According to r2SCAN+rVV10, SrO-terminated tetragonal SrTiO3(001), hydroxylated and reconstructed, with bridging OH (two Sr each) and lattice OH, and F in place of 3.3 OH per nm² (1.21 nm² supercell) has a shift of the vacuum level from the unmodified surface (against the potential deep in the slab) of 1.16 eV. At the RPBE//r2SCAN+rVV10 level, H/GaN(10-10) with 8.1 H atoms nm⁻² adsorbed on the originally clean surface (0.99 nm² supercell) shows a shift of the vacuum level from the unmodified surface (against the potential deep in the slab) of -0.01 eV. According to r2SCAN+rVV10, initially bare α-MoO3(010), after replacing 0.8 O per nm² by S (1.29 nm² supercell) (remark: the slab may be too thin) has a shift of the vacuum level from the unmodified surface (against the potential deep in the slab) of -0.20 eV. At the r2SCAN+rVV10 level, H-terminated Si0.5Ge0.5(100)-(2×1) (one H per dimer atom) after adsorption of 6.5 O atoms/nm² (1.23 nm² supercell) (remark: a rebuilt layer, which a real surface needn't reach; one random arrangement of the alloy; this method missed its lab check on level shifts) shows a shift of the vacuum level from the unmodified surface (against the potential deep in the slab) of 0.15 eV. At the RPBE//r2SCAN+rVV10 level, the rearranged, fluorinated (10-10) surface of wurtzite ZnO with fluorine on it, after exchange of 4.5 oxygen atoms per square nanometer for 2 F each (1.34 nm² supercell) (remark: a rebuilt layer, which a real surface needn't reach) shows a shift of the vacuum level from the unmodified surface (against the potential deep in the slab) of -0.05 eV. According to RPBE//r2SCAN+rVV10, Ge(100)-(2×1), with one OH and one H on each dimer, and every OH on the same side of the row, after replacing 2.3 OH per nm² by Cl (1.28 nm² cell) (remark: r2SCAN+rVV10 missed its lab check on level shifts) has a shift of the vacuum level from the unmodified surface (against the potential deep in the slab) of 0.68 eV. At the r2SCAN+rVV10 level, hydroxylated monoclinic ZrO2(001), with 7.5 bridging OH per nm², after replacing 7.5 OH per nm² by F (1.07 nm² supercell) shows a shift of the vacuum level from the unmodified surface (against the potential deep in the slab) of 0.88 eV. According to HSE06//r2SCAN+rVV10, fluorinated anatase TiO2(001), with 4.7 terminal F per nm², after adsorbing 3.1 HF per nm² (1.28 nm² cell) (remark: a rebuilt layer, which a real surface needn't reach) has a shift of the vacuum level from the unmodified surface (against the potential deep in the slab) of -0.65 eV. At the HSE06//r2SCAN+rVV10 level, 4H-SiC(0001) with each top Si singly capped by H, 1.0 H per nm² of which are replaced by I (0.98 nm² supercell) (remark: on the hexagonally stacked one of this polytype's two terraces; r2SCAN+rVV10 missed its lab check on level shifts) shows a shift of the vacuum level from the unmodified surface (against the potential deep in the slab) of 0.15 eV. According to r2SCAN+rVV10, an amorphous Si2N2O surface carrying 1.7 NH2, 3.4 OH and 3.4 NH per nm², with 0.8 HF per nm² adsorbed (1.18 nm² supercell) (remark: a rebuilt layer, which a real surface needn't reach; one patch of a glass that a learned potential made; the starting surface has a lower form) has a shift of the vacuum level from the unmodified surface (against the potential deep in the slab) of 0.12 eV. At the r2SCAN+rVV10 level, initially clean Si(111)-(2×2) adatom–rest-atom surface after adsorption of 7.8 Cl atoms per nm² (1.53 nm² supercell) (remark: a rebuilt layer, which a real surface needn't reach; this method missed its lab check on level shifts) shows a shift of the vacuum level from the unmodified surface (against the potential deep in the slab) of 0.82 eV. According to RPBE//r2SCAN+rVV10, initially bare hexagonal La2O3(0001), after adsorbing 11.6 HCl per nm² (1.20 nm² cell) (remark: a rebuilt layer, which a real surface needn't reach) has a shift of the vacuum level from the unmodified surface (against the potential deep in the slab) of 1.34 eV. At the r2SCAN+rVV10 level, I/InP(110) with 4.1 I atoms nm⁻² adsorbed on the originally clean surface (1.47 nm² supercell) (remark: a rebuilt layer, which a real surface needn't reach; this method missed its lab check on level shifts) shows a shift of the vacuum level from the unmodified surface (against the potential deep in the slab) of 0.87 eV.